BaRh₂P₂ (space group I4/mmm), substitutional Ni on the Rh site, 1-in-10 replacement by r²SCAN → substitutional energy 0.71 eV
1T-HfTe2 (space group P-3m1), Ir substituting for Hf, 1 in 9 by rev-vdW-DF2 (remark: doubtful: it includes the strain energy of another functional's geometry) → substitutional energy 2.73 eV